Relaxed structures from a DFT study of atomic N adsorbed on bare ZrN(100)

They can include metastable forms and reference structures, such as a clean host or a free molecule. Learned potentials proposed many of the starting structures, and made any amorphous part.

A slab (N53Zr52), relaxed in rev-vdW-DF2 with the first 52 atoms held:
105
Lattice="11.6754 0 0 0 11.6754 0 0 0 24.012" pbc="T T F"
N 0 0 5.003
Zr 2.245 0.449 5.003
N 4.49 0.898 5.003
Zr 6.735 1.348 5.003
N 8.982 1.796 5.003
Zr 11.227 2.245 5.003
N 1.796 2.694 5.003
Zr 4.042 3.144 5.003
N 6.287 3.593 5.003
Zr 8.532 4.042 5.003
N 10.777 4.49 5.003
Zr 1.348 4.939 5.003
N 3.593 5.389 5.003
Zr 5.838 5.838 5.003
N 8.083 6.287 5.003
Zr 10.328 6.735 5.003
N 0.898 7.185 5.003
Zr 3.144 7.634 5.003
N 5.389 8.083 5.003
Zr 7.634 8.532 5.003
N 9.879 8.982 5.003
Zr 0.449 9.43 5.003
N 2.694 9.879 5.003
Zr 4.939 10.328 5.003
N 7.185 10.777 5.003
Zr 9.43 11.227 5.003
Zr 0 0 7.293
N 2.245 0.449 7.293
Zr 4.49 0.898 7.293
N 6.735 1.348 7.293
Zr 8.982 1.796 7.293
N 11.227 2.245 7.293
Zr 1.796 2.694 7.293
N 4.042 3.144 7.293
Zr 6.287 3.593 7.293
N 8.532 4.042 7.293
Zr 10.777 4.49 7.293
N 1.348 4.939 7.293
Zr 3.593 5.389 7.293
N 5.838 5.838 7.293
Zr 8.083 6.287 7.293
N 10.328 6.735 7.293
Zr 0.898 7.185 7.293
N 3.144 7.634 7.293
Zr 5.389 8.083 7.293
N 7.634 8.532 7.293
Zr 9.879 8.982 7.293
N 0.449 9.43 7.293
Zr 2.694 9.879 7.293
N 4.939 10.328 7.293
Zr 7.185 10.777 7.293
N 9.43 11.227 7.293
Zr 2.255 0.455 9.583
N 4.5 0.915 9.626
Zr 6.735 1.381 9.596
N 8.992 1.79 9.614
Zr 11.239 2.232 9.569
N 1.812 2.7 9.616
Zr 4.075 3.156 9.598
Zr 8.5 4.06 9.58
N 10.776 4.48 9.614
Zr 1.348 4.939 9.562
N 3.594 5.4 9.614
Zr 5.869 5.819 9.58
Zr 10.295 6.723 9.598
N 0.881 7.18 9.616
Zr 3.13 7.647 9.569
N 5.377 8.089 9.613
Zr 7.635 8.498 9.596
N 9.871 8.964 9.626
Zr 0.439 9.425 9.583
N 2.692 9.885 9.606
Zr 4.941 10.352 9.577
N 7.185 10.778 9.63
Zr 9.428 11.203 9.578
N 0.002 11.669 9.606
N 6.292 3.597 9.667
N 8.077 6.282 9.666
N 8.697 3.924 11.714
N 5.673 5.956 11.715
Zr 4.501 0.914 11.797
Zr 9.014 1.768 11.765
Zr 1.801 2.688 11.776
Zr 10.806 4.471 11.766
Zr 3.563 5.41 11.766
Zr 0.895 7.191 11.775
Zr 5.358 8.112 11.764
Zr 9.868 8.964 11.796
Zr 2.684 9.895 11.774
Zr 7.186 10.777 11.783
Zr 0.01 11.66 11.774
N 2.252 0.46 11.921
N 6.755 1.364 11.924
N 11.244 2.23 11.902
N 4.055 3.17 11.922
N 1.348 4.941 11.906
N 10.315 6.708 11.922
N 3.125 7.649 11.901
N 7.614 8.515 11.926
N 0.443 9.419 11.921
N 4.939 10.356 11.913
N 9.43 11.198 11.914
Zr 6.357 3.697 12.114
Zr 8.01 6.18 12.115
N 7.186 4.938 13.467

A slab (N53Zr52), relaxed in vdW-DF2 with the first 52 atoms held:
105
Lattice="11.9497 0 0 0 11.9497 0 0 0 24.576" pbc="T T F"
N 0 0 5.12
Zr 2.298 0.46 5.12
N 4.596 0.92 5.12
Zr 6.894 1.379 5.12
N 9.192 1.838 5.12
Zr 11.49 2.298 5.12
N 1.838 2.758 5.12
Zr 4.137 3.217 5.12
N 6.435 3.677 5.12
Zr 8.733 4.137 5.12
N 11.03 4.596 5.12
Zr 1.379 5.056 5.12
N 3.677 5.515 5.12
Zr 5.975 5.975 5.12
N 8.273 6.435 5.12
Zr 10.571 6.894 5.12
N 0.92 7.353 5.12
Zr 3.217 7.813 5.12
N 5.515 8.273 5.12
Zr 7.813 8.733 5.12
N 10.111 9.192 5.12
Zr 0.46 9.651 5.12
N 2.758 10.111 5.12
Zr 5.056 10.571 5.12
N 7.353 11.03 5.12
Zr 9.651 11.49 5.12
Zr 0 0 7.464
N 2.298 0.46 7.464
Zr 4.596 0.92 7.464
N 6.894 1.379 7.464
Zr 9.192 1.838 7.464
N 11.49 2.298 7.464
Zr 1.838 2.758 7.464
N 4.137 3.217 7.464
Zr 6.435 3.677 7.464
N 8.733 4.137 7.464
Zr 11.03 4.596 7.464
N 1.379 5.056 7.464
Zr 3.677 5.515 7.464
N 5.975 5.975 7.464
Zr 8.273 6.435 7.464
N 10.571 6.894 7.464
Zr 0.92 7.353 7.464
N 3.217 7.813 7.464
Zr 5.515 8.273 7.464
N 7.813 8.733 7.464
Zr 10.111 9.192 7.464
N 0.46 9.651 7.464
Zr 2.758 10.111 7.464
N 5.056 10.571 7.464
Zr 7.353 11.03 7.464
N 9.651 11.49 7.464
Zr 2.311 0.466 9.815
Zr 6.892 1.426 9.83
Zr 11.502 2.282 9.798
Zr 4.182 3.231 9.832
Zr 8.688 4.163 9.81
Zr 1.379 5.056 9.786
Zr 6.018 5.948 9.81
Zr 10.526 6.88 9.832
Zr 3.204 7.829 9.798
Zr 7.816 8.686 9.83
Zr 0.447 9.646 9.815
N 2.757 10.118 9.849
Zr 5.06 10.602 9.805
Zr 9.646 11.459 9.806
N 0.001 11.942 9.849
N 4.607 0.939 9.875
N 9.203 1.831 9.857
N 1.857 2.765 9.864
N 6.44 3.682 9.891
N 11.03 4.585 9.857
N 3.678 5.527 9.857
N 8.267 6.429 9.89
N 0.899 7.347 9.864
N 5.503 8.281 9.856
N 10.102 9.172 9.875
N 7.353 11.032 9.883
N 8.897 4.021 11.973
N 5.81 6.091 11.974
Zr 4.613 0.942 12.095
Zr 9.225 1.808 12.051
Zr 1.839 2.747 12.069
Zr 11.061 4.581 12.051
Zr 3.646 5.532 12.051
Zr 0.919 7.364 12.069
Zr 5.485 8.304 12.05
Zr 10.094 9.168 12.094
Zr 2.748 10.129 12.066
Zr 7.354 11.03 12.08
Zr 0.01 11.931 12.066
N 2.305 0.472 12.191
N 6.92 1.395 12.203
N 11.508 2.282 12.169
N 4.148 3.25 12.198
N 1.379 5.056 12.171
N 10.559 6.86 12.198
N 3.199 7.829 12.168
N 7.787 8.716 12.204
N 0.452 9.639 12.191
N 5.057 10.598 12.181
N 9.649 11.462 12.182
Zr 6.521 3.803 12.49
Zr 8.184 6.306 12.491
N 7.354 5.053 13.85

A slab (N53Zr52), relaxed in RPBE with the first 52 atoms held:
105
Lattice="11.7758 0 0 0 11.7758 0 0 0 24.2184" pbc="T T F"
N 0 0 5.045
Zr 2.264 0.453 5.045
N 4.529 0.906 5.045
Zr 6.793 1.359 5.045
N 9.059 1.811 5.045
Zr 11.323 2.264 5.045
N 1.811 2.717 5.045
Zr 4.077 3.171 5.045
N 6.341 3.624 5.045
Zr 8.606 4.077 5.045
N 10.87 4.529 5.045
Zr 1.359 4.982 5.045
N 3.624 5.435 5.045
Zr 5.888 5.888 5.045
N 8.152 6.341 5.045
Zr 10.417 6.793 5.045
N 0.906 7.246 5.045
Zr 3.171 7.699 5.045
N 5.435 8.152 5.045
Zr 7.699 8.606 5.045
N 9.964 9.059 5.045
Zr 0.453 9.511 5.045
N 2.717 9.964 5.045
Zr 4.982 10.417 5.045
N 7.246 10.87 5.045
Zr 9.511 11.323 5.045
Zr 0 0 7.355
N 2.264 0.453 7.355
Zr 4.529 0.906 7.355
N 6.793 1.359 7.355
Zr 9.059 1.811 7.355
N 11.323 2.264 7.355
Zr 1.811 2.717 7.355
N 4.077 3.171 7.355
Zr 6.341 3.624 7.355
N 8.606 4.077 7.355
Zr 10.87 4.529 7.355
N 1.359 4.982 7.355
Zr 3.624 5.435 7.355
N 5.888 5.888 7.355
Zr 8.152 6.341 7.355
N 10.417 6.793 7.355
Zr 0.906 7.246 7.355
N 3.171 7.699 7.355
Zr 5.435 8.152 7.355
N 7.699 8.606 7.355
Zr 9.964 9.059 7.355
N 0.453 9.511 7.355
Zr 2.717 9.964 7.355
N 4.982 10.417 7.355
Zr 7.246 10.87 7.355
N 9.511 11.323 7.355
Zr 1.359 4.982 9.646
Zr 2.276 0.459 9.669
N 4.54 0.924 9.705
Zr 6.793 1.397 9.683
N 9.069 1.806 9.692
Zr 11.336 2.249 9.653
N 1.829 2.724 9.694
Zr 4.114 3.182 9.685
N 6.347 3.628 9.748
Zr 8.569 4.098 9.669
N 10.868 4.519 9.693
N 3.626 5.446 9.692
Zr 5.923 5.866 9.669
N 8.146 6.336 9.747
Zr 10.38 6.782 9.685
N 0.887 7.241 9.694
Zr 3.156 7.715 9.653
N 5.424 8.158 9.691
Zr 7.701 8.568 9.683
N 9.955 9.04 9.705
Zr 0.441 9.506 9.669
N 2.715 9.97 9.682
Zr 4.985 10.444 9.662
N 7.246 10.871 9.709
Zr 9.508 11.296 9.663
N 0.002 11.769 9.682
N 8.78 3.952 11.816
N 5.714 6.013 11.817
Zr 4.541 0.922 11.888
Zr 9.095 1.78 11.854
Zr 1.815 2.709 11.865
Zr 10.903 4.509 11.854
Zr 3.59 5.457 11.854
Zr 0.904 7.255 11.864
Zr 5.401 8.185 11.853
Zr 9.952 9.041 11.887
Zr 2.706 9.981 11.862
Zr 7.247 10.87 11.874
Zr 0.011 11.759 11.862
N 2.271 0.465 12.036
N 6.815 1.373 12.041
N 11.342 2.248 12.015
N 4.087 3.199 12.037
N 1.359 4.983 12.02
N 10.407 6.764 12.037
N 3.151 7.716 12.014
N 7.678 8.591 12.042
N 0.446 9.499 12.036
N 4.982 10.447 12.027
N 9.511 11.291 12.028
Zr 6.42 3.739 12.235
Zr 8.071 6.223 12.236
N 7.247 4.98 13.592
